DFT results

Task: estimate the HSE06 hybrid DFT result for rhombohedral NiHf [R-3m].
Answer: electronic density of states near the Fermi level (within about 0.2 eV) 0.487 states/eV per atom and mean Fermi velocity ⟨vF⟩ 5.886 10⁵ m/s

Q: What does HSE12+SOC give for rhombohedral CoIrGeSi3 [R3m]?
A: The electronic density of states near the Fermi level (within about 0.2 eV) is 0.224 states/eV per atom.

Task: estimate the MS0 result for orthorhombic Mo2IrAg2Pt3 [Pmm2] (-3% strain applied along the [001] axis).
Answer: electronic density of states near the Fermi level (within about 0.2 eV) 0.869 states/eV per atom

Q: What does N12 give for monoclinic Zr2V2B3 [C2/m] (fixed Zr2V2C3 cell)?
A: The electronic density of states near the Fermi level (within about 0.2 eV) is 0.806 states/eV per atom.

Task: estimate the r2SCAN meta-GGA result for InAlNSb [Pmc21] (remark: doubtful).
Answer: electronic density of states near the Fermi level (within about 0.2 eV) 0.369 states/eV per atom

Q: What does SCAN give for rhombohedral CrB3 [R-3m] (fixed WB3 cell) (remark: doubtful: the average over energy may be far from the value at the Fermi level itself, and can even change the other way)?
A: The electronic density of states near the Fermi level (within about 0.2 eV) is 0.397 states/eV per atom.

Task: estimate the r2SCAN meta-GGA result for cubic BaPbO3 [Pm-3m].
Answer: electronic density of states near the Fermi level (within about 0.2 eV) 0.227 states/eV per atom

Q: What does r2SCAN meta-GGA give for tetragonal Sc4Fe [I4/m] (+3% strain applied along the [001] axis)?
A: The electronic density of states near the Fermi level (within about 0.2 eV) is 0.952 states/eV per atom, the energy difference ΔE with respect to the unstrained lattice is 7.317 meV atom⁻¹ and the tension-positive uniaxial stress is 3.478 GPa.

Q: What does optB88-vdW give for body-centered cubic Sr (under biaxial strain of +1.5% in the (111) plane)?
A: The electronic density of states near the Fermi level (within about 0.2 eV) is 1.106 states/eV per atom, the mean Fermi velocity ⟨vF⟩ is 2.908 10⁵ m/s, the energy difference ΔE with respect to the unstrained lattice is 2.381 meV atom⁻¹ and the average in-plane stress (tensile positive) is 0.477 GPa.

Task: estimate the SCAN result for tetragonal YZrPt6 [P4/mmm].
Answer: electronic density of states near the Fermi level (within about 0.2 eV) 0.491 states/eV per atom

Q: What does vdW-DF2 give for tetragonal Ti4Pd [I4/mmm]?
A: The electronic density of states near the Fermi level (within about 0.2 eV) is 1.425 states/eV per atom.

Q: What does mTASK give for trigonal Pt2ZnGe2 [P-3m1] (external pressure of 8 GPa)?
A: The electronic density of states near the Fermi level (within about 0.2 eV) is 0.340 states/eV per atom.

Task: estimate the optB86b-vdW+SOC result for Ba2PtCuSb2 [P-6m2].
Answer: electronic density of states near the Fermi level (within about 0.2 eV) 0.457 states/eV per atom

Q: What does HISS give for rhombohedral Bi3S4 [R-3m] (under biaxial strain of +0.8% in the (0001) plane)?
A: The electronic density of states near the Fermi level (within about 0.2 eV) is 0.293 states/eV per atom.

Q: What does DFT (PBEsol) give for tetragonal CaMnAsH [P4/nmm] (external pressure of 15 GPa)?
A: The electronic density of states near the Fermi level (within about 0.2 eV) is 0.325 states/eV per atom, the spin polarization near the Fermi level is -18.71 %, the maximum atom-resolved spin moment is 1.668 μ_B, the magneto-crystalline anisotropy energy per atom (positive values indicate an easy axis) is 0.071 meV atom⁻¹, the K_MCA (> 0 for an easy axis) is 0.915 MJ/m³ and the μ_orb of the most magnetic element is 0.026 μ_B.

Q: What does DFT (PBEsol) give for tetragonal CrRh4 [I4/m] (under biaxial strain of -1% in the (001) plane)?
A: The electronic density of states near the Fermi level (within about 0.2 eV) is 1.105 states/eV per atom, the spin polarization near the Fermi level is 11.07 %, the maximum atom-resolved spin moment is 1.481 μ_B, the energy difference ΔE with respect to the unstrained lattice is 3.655 meV atom⁻¹ and the average in-plane stress (tensile positive) is -4.419 GPa.